Computed values

## reaction MoCp2* → Mo(Cp)* + (Cp)* on Mo(110)
optB88-vdW//rev-vdW-DF2 results
remark: the same calculation in rev-vdW-DF2 missed its lab check
activation energy from the adsorbed reactant: 0.29 eV

## perovskite CaTiO3 with 2 Y for Ca and 1 Ca vacancy in 8 formula units, lowest arrangement found, stress-free, space group Pm, pseudocubic axes a ≤ b ≤ c
DFT (LDA) results
remark: not checked against measurements
a: 3.753 angstrom
lattice constant b: 3.755 angstrom
lattice parameter c: 3.779 angstrom
unit-cell volume per formula unit (V/Z): 53.22 Å³

## V_O near the a-SiO$_2$/a-InGaZnO$_4$ interface, model 2, at a depth of 6.6 Å in amorphous InGaZnO$_4$ from interface 1
HISS results
remark: one site in one model; shallow levels aren't counted; a nearby site is lower; a lower state of another sort isn't counted; a lower structure may be missing
thermodynamically stable charge state with E$_F$ at the valence band maximum of amorphous InGaZnO$_4$: 2 e
stable charge state at the CBM of amorphous InGaZnO$_4$: 0.00 e

## beta-Si$_3$N$_4$ (#176), ($\mathrm{P_{Si}}$ + $\mathrm{Ge_{Si}}$) complex, charge +1, C1 symmetry, atom: the defect's P, with 4 N as neighbours
DFT-r2SCAN results
ω$_E$ (stiffest axis, all other atoms clamped): 651 cm-1
middle principal Einstein frequency of the atom with the rest of the lattice held fixed: 631 cm-1
single-atom vibrational frequency in the softest direction with all other atoms frozen: 607 cm-1

## amorphous SiO2 with 4.1 OH per nm², reaction O-H* + benzaldehyde → O-(benzaldehyde·H)*, 1.45 nm² cell, gas at 10 Pa
transition-state theory on rev-vdW-DF2//r2SCAN+rVV10 results
remark: this method missed its lab check on sticking probabilities; one patch of a glass that a learned potential made; the slab has a lower form
Arrhenius activation energy referenced to the adsorbed state at 250 °C: 1.37 eV
log10(k/s⁻¹) from the adsorbed state at 250 °C: -0.3
lg(k$_{rev}$/s⁻¹), T = 250 °C: 5.4
log10 of the forward turnover frequency in s⁻¹ at 250 °C, neglecting the reverse reaction: -3.4

## bare Cu(111), Cl atom (bonded to 3 Cu of the surface; one of 2 alike) of reacted InCl3 (split into ClIn (on Cu) and 2 × Cl (on Cu)), coverage 1.14 per nm²
r2SCAN ΔSCF on r2SCAN+rVV10 geometries results
remark: its lab check passed, but had no case like this; other products may be lower
Cl 2p3/2 BE (vs. E$_F$, one-point calibration to experiment): 198.26 eV

## amorphous In-Ga-Zn oxide (In:Ga:Zn = 1:3:2), Ga atom (bonded to 5 O at 1.83 to 2.00 Å), defect-free, quenched sample 3
DFT-r2SCAN results
remark: such values missed their lab check; a learned potential made the glass
NQCC C_Q for Ga-71: -11.4 MHz
asymmetry parameter η of the electric field gradient tensor: 0.42

## PbZnBa (#194), geometry optimized at the r²SCAN level
r2SCAN + spin-orbit coupling results
ballistic conductance per unit area across the (0001) plane: 0.0474 ×10¹⁵ S/m²
ballistic conductance per unit area across the (10$\bar{1}$0) plane: 0.0701 ×10¹⁵ S/m²
ballistic conductance per unit area across the (11$\bar{2}$0) plane: 0.0698 ×10¹⁵ S/m²
ballistic conductance per unit area across the (10$\bar{1}$1) plane: 0.0670 ×10¹⁵ S/m²

## m-ZrO$_2$, $\mathrm{Si_{Zr}}$ defect, charge 0, C1 symmetry, local vibrational mode: the 2nd highest of 3
PBEsol at r2SCAN's lattice results
remark: its lab check passed, but had no case like this; the structure may be metastable in r2SCAN
harmonic vibrational frequency: 823 cm-1

## H-transfer step from adsorbed C$_2$H$_4$ to the Ru(10$\bar{1}$5) surface, C$_2$H$_4$* → CH$_2$CH* + H*
harmonic transition-state theory on rev-vdW-DF2 results
remark: this method missed its lab check on barriers
log10 of the forward rate constant in s⁻¹ at 200 °C: 8.8
log10 of the forward rate constant in s⁻¹ at 300 °C: 9.6
log10 of the forward rate constant in s⁻¹ at 400 °C: 10.1
lg(k$_{rev}$/s⁻¹) at 300 °C, site-normalised, unit coverages: 7.4
log10 γ at 300 °C, γ = reaction probability per gas-surface collision: 0.0

## 5-cation-layer rutile (P42/mnm) TiO$_2$(101) slab in vacuum, no adsorbates
one-shot HSE06 on r2SCAN+rVV10 orbitals and geometries results
remark: not checked against measurements; the k-mesh can miss a band edge
E$_{vac}$ − E$_{VBM}$ averaged over both surfaces: 7.61 eV

## amorphous AlOF (a-AlOF), reaction Al* + 3 F* + 3 HI(g) → Al vacancy + AlI3(g) + 3 HF(g) at a top Al atom (originally bonded to 4 F and 2 O), 1.39 nm² cell of a rebuilt version of the surface
rev-vdW-DF2//r2SCAN+rVV10 results
remark: r2SCAN+rVV10 missed its lab check on which materials etch; one site of one small amorphous model
ΔE$_{rxn}$ per atom removed (overall reaction): 5.68 eV

## H$_2$SO$_4$-assisted hydrolysis of the Si–O bond in the SiO$_2$ cluster model Si(OSiH$_3$)$_2$(OH)-OSiH$_3$ in aqueous solution, associative mechanism, 3 additional explicit waters, preformed etchant complex at 1 mol/L
ωB97M-V/SMD//B3LYP-D4 results
remark: this method missed its lab check
effective activation Gibbs energy at 25 °C (maximum rise above the lowest preceding minimum, reactants included): 73.6 kJ/mol
common logarithm of the transition-state theory (TST) rate per bond per second with 1 molar pre-associated etchant at 25 °C: -0.1

## La+Ta co-substituted HfO$_2$ with the tetragonal P42/nmc structure (cation-site fractions: 3.12% La, 3.12% Ta), cell and ions relaxed to zero stress, single Hf$_{30}$LaTaO$_{64}$ SQS cell
r2SCAN+rVV10 results
remark: this method missed its lab check; the tetragonal cell is distorted, and is tetragonal only on average; functionals disagree widely
ε$_r$^S (static, mean): 44.6
smallest principal component of the clamped static dielectric tensor: 19.4
intermediate principal static dielectric constant (strain-clamped): 51.3
highest principal static k value at fixed strain: 63.3

## an O vacancy near the interface of SiO2 on 4H-SiC(1-100), 1.2 Å into the amorphous SiO2 from interface 2, at a site bonded to 2 Si
TASK results
remark: one site in one model; shallow levels aren't counted; the defect moves or rebonds away from this site
lowest-formation-energy charge state with the Fermi level at the valence band edge of 4H-SiC: 0.00 e
equilibrium defect charge with E$_F$ aligned to the bottom of the conduction band of 4H-SiC: -2 e

## fluorinated wurtzite ZnO(10-10), with 11.9 F per nm², Cl atom (bonded to 3 Zn of the surface) of reacted MoO2Cl2 (split into ClMoO2 (on F, O and Zn) and Cl (on Zn)), θ = 0.75 nm⁻²
HSE06 ΔSCF on r2SCAN+rVV10 geometries results
remark: not checked against measurements; the surface is metastable, as it has a lower form; other products may be lower
Cl 2p3/2 CLS vs. Mo-bonded Cl in gas-phase MoO$_2$Cl$_2$: -0.48 eV